Simulation summary

formula, symmetry, functional, remark, energy of mixing from Mo3Fe3Ge2 and W3Fe3Ge2 in the Pmmm structure [meV/atom]
Mo2WFe3Ge2, Pmm2, DFT (PBEsol), doubtful: it includes the strain energy of another functional's geometry, 12.07
MoW2Fe3Ge2, Pmmm, DFT (PBE), doubtful: the cell and its end members may not have kept one structure, 18.62